Ir deposition on an Ir(111) substrate by thermal ALD with sequential exposures to IrF6 and then HCOOH, doses: 10 Pa for 2 s then 100 Pa for 10 s, with 5 s purges | a mean-field microkinetic model on rev-vdW-DF2 (worse than guessing on published processes) (remark: this model missed its lab check; whether it grows is reversed if a metal atom can join or leave the film with one halogen; no growth of Ir; that may be false, as this functional puts deposition too far uphill) | net Ir growth per cycle (100 °C) 0.00 atoms/nm² | net Ir growth per cycle (200 °C) 0.00 atoms/nm² | net Ir growth per cycle (300 °C) 0.00 atoms/nm² | net Ir growth per cycle (400 °C) 0.0093 atoms/nm²